First-principles data

* ordered Hf$_{0.5}$Zr$_{0.5}$O$_{2}$ in Pc, Ti$_{Hf}$–Al$_{Zr}$, polar orthorhombic phase, Hf and Zr in alternate (001) planes, charge 0, spin 1/2, about C1 symmetry, nucleus: Zr with 7 O at 2.03 to 2.46 Å, 2.46 Å from the atom with the most spin: PBEsol on HSE06 geometries (remark: a lower, rearranged state exists; the isotropic part is numerically unsure by about 3 MHz; the isotropic part lacks core polarization) isotropic ⁹¹Zr hyperfine coupling a 5.22 MHz
* baddeleyite (ZrO$_{2}$), Ta$_{Zr}$–Sr$_{Zr}$, charge -2, spin 1/2, about C1 symmetry, nucleus: Zr with 7 O at 2.06 to 2.27 Å, 3.42 Å from the atom with the most spin: PBEsol on HSE06 geometries (remark: hardly checked against measurements for such a metal; the isotropic part is numerically unsure by about 3 MHz; the isotropic part lacks core polarization) isotropic ⁹¹Zr hyperfine coupling a -12.6 MHz